Calculated properties

trigonal In3Al3P5N in P3m1; HSE03; theoretical band-gap energy 0.24 eV
monoclinic In3AlS6 in Cm, at 2 GPa; DD-RSH-CAM; theoretical band-gap energy 1.90 eV
Sn6STe5 in P-3m1, -1.5% biaxial strain in the (10-10) plane; r²SCAN; theoretical band-gap energy 0.00 eV
LaSrSb2As2 in Amm2; HSE; theoretical band-gap energy 0.00 eV